Simulation summary

At the PBE+D3(BJ) level, tetragonal Tl2SbBi (P4/mmm) (in the In2SbBi lattice) shows an incompressibility of 50 GPa.
At the SevenNet-l3i5 (machine-learned potential) level, tetragonal ScYN2 (P4/mmm) shows an incompressibility of 176 GPa.
At the EAM (force field) level, tetragonal AgCo2Ni (P4mm) shows an incompressibility of 138 GPa.
According to DFT-PBEsol, orthorhombic In3AlN4 (Pmm2) has an incompressibility of 148 GPa.
At the SevenNet-0 (machine-learned potential) level, tetragonal Sr3Hf2NbO9 (P4/mmm) shows an incompressibility of 164 GPa.
At the MACE-MPA-0 (machine-learned potential) level, Ca2TiReO6 (Fm-3m) shows an incompressibility of 189 GPa.
At the DFT-PBE level, fluorite-type PtAl2 (Fm-3m) shows an incompressibility of 122 GPa.
According to MACE-MPA-0 (machine-learned potential), Cd2BiAsTe6 (P31m) has an incompressibility of 24 GPa.
At the PET-OMat-S (machine-learned potential) level, hexagonal Ca3Ag3PSb2 (P-6) shows an incompressibility of 54 GPa.
According to PET-OMat-S (machine-learned potential), monoclinic W3GeSi5 (Cm) has an incompressibility of 207 GPa.
According to DFT-PBEsol, InGaAlSb3 (P3m1) has an incompressibility of 49 GPa.
At the DFT-PBEsol level, wurtzite ZnO (P63mc) shows an incompressibility of 147 GPa. As measured, ZnO (P63mc) has a bulk modulus of 142.6 GPa (wurtzite).